We ran r2SCAN with independent particles and HSE06's gap, at 589 nm on LaB$_3$O$_6$ (space group C2/c, #15) (gap: HSE06, wavelength: 589, thickness: 500) and found that its 589 nm refractive index is 1.72 and its birefringence (λ = 589 nm) is 0.073. Measurements on LaB3O6 (C2/c) find a refractive index of 1.769 (monoclinic, single crystal, at 589 nm, middle principal value).